DFT results

MgCd2SSe2(010) (No. 36), 10.9 Å film
functional: HSE
electron affinity: 3.88 eV